DFT results

Within DFT-HSE06, a Si vacancy with added H near the interface of SiO2 on the polar faces of 4H-SiC (depth 0.7 Å in the 4H-SiC, SiO2 on Si-face (0001), interface 1) (remark: one site in one model; the passivant doesn't stay bonded at the defect; the defect moves or rebonds away from this site; its depth differs with its charge; this method missed its lab check) is found to have an isotropic C-13 hyperfine coupling of the atom with the most spin (charge state +2) of 103.2 MHz.